{"formula": "Sc₂YN₃", "sg": "Cmcm, orthorhombic", "xc": "LDA", "remark": "doubtful: it includes the strain energy of another functional's geometry", "formation energy from the elements [eV per atom]": -2.04}
{"formula": "Si₇C₆Ge", "sg": "Cm, monoclinic", "xc": "r²SCAN", "formation energy from the elements [eV per atom]": 0.46}
{"formula": "Pt₄GeSi₃", "sg": "Pm, monoclinic", "xc": "PBE", "formation energy from the elements [eV per atom]": -0.61}
{"formula": "PdNi₃", "sg": "P6̄m2, hexagonal", "xc": "r²SCAN", "remark": "doubtful: it includes the strain energy of another functional's geometry", "formation energy from the elements [eV per atom]": 0.12}
{"formula": "VAgRb₂O₄", "sg": "Cmc2₁, orthorhombic", "xc": "PBE+U", "formation energy from the elements [eV per atom]": -1.93}
{"formula": "chromium diantimonide (CrSb₂)", "sg": "Pnnm, orthorhombic", "xc": "TPSS", "remark": "not the ground state; doubtful: it includes the strain energy of another functional's geometry", "formation energy from the elements [eV per atom]": 0.10}
{"formula": "GaMg₆Sb", "sg": "P6̄m2, hexagonal", "xc": "PBE", "formation energy from the elements [eV per atom]": -0.11}
{"formula": "Ni₆PtPdSi₈", "sg": "Pm, monoclinic", "xc": "LDA", "remark": "doubtful: it includes the strain energy of another functional's geometry", "formation energy from the elements [eV per atom]": -0.61}
{"formula": "In₂GeSnO₇", "sg": "Cm, monoclinic", "xc": "LDA", "formation energy from the elements [eV per atom]": -1.81}
{"formula": "BiSbS₃", "sg": "Cm, monoclinic", "xc": "PBE+D3(BJ)", "formation energy from the elements [eV per atom]": -0.37}
{"formula": "Ga₂Zr", "sg": "Fddd, orthorhombic", "xc": "PBE", "formation energy from the elements [eV per atom]": -0.33}
{"formula": "Zn₃Pt₄Si₃", "sg": "P2/m, monoclinic", "xc": "PBE", "formation energy from the elements [eV per atom]": -0.52}
{"formula": "TaBaAsO₂", "sg": "P4/mmm, tetragonal", "xc": "TPSS", "formation energy from the elements [eV per atom]": -1.85}
{"formula": "Al₂ScLaO₆", "sg": "R32, rhombohedral", "xc": "LAK", "formation energy from the elements [eV per atom]": -3.52}
{"formula": "Zn2ScAl3O8", "sg": "Cm", "xc": "LDA", "remark": "doubtful: it includes the strain energy of another functional's geometry", "formation energy from the elements [eV per atom]": -2.80}
{"formula": "Ni₁₆Sc₆Ge₇", "sg": "Fm3̄m, cubic", "xc": "PBE", "formation energy from the elements [eV per atom]": -0.60}
{"formula": "Sc2Ba2CuO6", "sg": "I4/mmm", "xc": "r²SCAN", "remark": "doubtful: it includes the strain energy of another functional's geometry", "formation energy from the elements [eV per atom]": -2.67}
{"formula": "Ti2NbN3", "sg": "P-3m1", "xc": "PBE", "remark": "doubtful: it includes the strain energy of another functional's geometry", "formation energy from the elements [eV per atom]": -1.48}
{"formula": "BiCr₂Sr₅O₁₀", "sg": "I4/mmm, tetragonal", "xc": "PBE+U", "formation energy from the elements [eV per atom]": -2.67}
{"formula": "NiPd", "sg": "Pm-3m", "xc": "MACE-MPA-0 (machine-learned potential)", "formation energy from the elements [eV per atom]": 0.08}
{"formula": "VW₃Si₈", "sg": "C2/m, monoclinic", "xc": "PBE", "formation energy from the elements [eV per atom]": -0.32}
{"formula": "GeSi₂N₄", "sg": "Pm, monoclinic", "xc": "PET-OMat-S (machine-learned potential)", "formation energy from the elements [eV per atom]": -0.78}
{"formula": "GaScMgC₂", "sg": "P4̄m2, tetragonal", "xc": "PBE", "formation energy from the elements [eV per atom]": 0.50}
{"formula": "AlIn₂AsSb₂", "sg": "P3m1, trigonal", "xc": "rSCAN", "remark": "doubtful: it includes the strain energy of another functional's geometry", "formation energy from the elements [eV per atom]": -0.30}